DFT results

Task: estimate the LDA result for L21 AlCu2Ti (on the lattice of TiIr2Al).
Answer: density of states N(E) averaged over approximately E_F ± 0.2 eV 0.447 states/eV per atom and avg. Fermi velocity v_F 4.752 10⁵ m/s

Task: estimate the MS-B86bl result for Hg2ZnSSe2 (space group P3m1) (at 1.5 GPa).
Answer: density of states N(E) averaged over approximately E_F ± 0.2 eV 0.425 states/eV per atom